Computed values

Calculations on vacant O site near the boundary between non-crystalline HfO2 and non-crystalline InGaZn4O7 (z = 1.0 Å into amorphous HfO2, with z = 0 at interface 1) with HSE (remark: one site in one model; shallow levels aren't counted; the defect moves or rebonds away from this site; a lower structure may be missing) yield a most stable charge state over the full EF range of the a-InGaZn4O7 bandgap of 2 e.
With HSE, we obtain for Zn replacing Al near the interface of an amorphous Al2O3 layer on amorphous InGaZn4O7 (site in the amorphous Al2O3 film, 2.1 Å off interface 1, CN = 4 (O)) (remark: one site in one model; shallow levels aren't counted) a most stable charge state over the full EF range of the a-InGaZn4O7 bandgap of -1 e.